DFT-PBEsol predicts that Rb3TiF6 [I4/mmm] has a formation energy of -2.97 eV per atom. DFT (LDA) predicts that monoclinic NiIr3GeSi3 [Pm, no. 6] (remark: doubtful: it includes the strain energy of another functional's geometry) has a formation energy of -0.59 eV per atom.